1. marcasite-type FeSe2 (Pnnm): r²SCAN formation energy from the elements -0.30 eV per atom [experimental value: formation enthalpy -108.7 kJ/mol, or -0.37553 eV/atom (298 K)]
2. PtPbBi (P213): r²SCAN+rVV10 formation energy from the elements -0.19 eV per atom
3. RaI2 (Fm-3m): r²SCAN+rVV10 formation energy from the elements -2.03 eV per atom
4. Zr3P2Te (#166): r²SCAN formation energy from the elements -1.41 eV per atom
5. Ga3Si5P2 (#51): PBEsol formation energy from the elements -0.12 eV per atom
6. Be4PN2 (Fd-3m): r²SCAN formation energy from the elements -0.65 eV per atom
7. CPN3 (#167): HSE06 formation energy from the elements 0.23 eV per atom
8. AuSiP (#166): HSE06 formation energy from the elements -0.22 eV per atom
9. Rb2PbGeBr6 (#4): r²SCAN formation energy from the elements -1.33 eV per atom
10. KIr(SO4)2 (#12): r²SCAN formation energy from the elements -1.42 eV per atom
11. LiIn2P2 (#166): r²SCAN formation energy from the elements -0.46 eV per atom
12. SrS4O13 (#1), without spin polarization: r²SCAN+rVV10 formation energy from the elements -1.61 eV per atom
13. KNa2As (#59): r²SCAN+rVV10 formation energy from the elements -0.51 eV per atom
14. NaLi2Br3 (#9): r²SCAN formation energy from the elements -1.73 eV per atom
15. NaAlSiO4 (#9): HSE06 formation energy from the elements -2.85 eV per atom [experimental value: NaAlSiO4 (nepheline, P63): formation enthalpy -497 kcal/mol (298 K)]
16. NaAgAu2 (#123): r²SCAN formation energy from the elements -0.18 eV per atom